Simulation summary

the gas-phase reaction SiMe(OMe)3 + HF → SiF(OMe)3 + CH4 was studied in transition-state theory on ωB97M(2)//PBE0-D3(BJ) (remark: not checked against measurements; the barrier from the reactants' complex may be much higher), where its log10 of the rate per molecule in s⁻¹ under 100 Pa of the co-reactant (200 °C) equals -13.8, its log10 of the rate per molecule in s⁻¹ under 100 Pa of the co-reactant (300 °C) equals -11.0 and its log10 of the rate per molecule in s⁻¹ under 100 Pa of the co-reactant (400 °C) equals -9.0.